an unsupported 6-cation-layer HfO2 (001) slab cleaved from the tetragonal P42/nmc phase (Miller indices referred to a 3.6 × 3.6 × 5.2 Å cell, 2 NH3 adsorbed per 25 Å² surface cell on each side) was studied in r2SCAN+rVV10 (remark: not checked against measurements; it may have no barrier to the lower form; sensitive to the arrangement of H; only metastable), where its absolute vacuum-level difference between the two surfaces equals 0.01 eV and its ionisation energy change ΔIE from the bare film (bulk band-edge reference, two-face average) equals -3.68 eV.